Calculated properties

compound	space group	theory	450 nm reflectance [%]	550 nm reflectance [%]	633 nm reflectance [%]	650 nm reflectance [%]
AlPRu2	P4/mmm	r2SCAN	51	41	38	38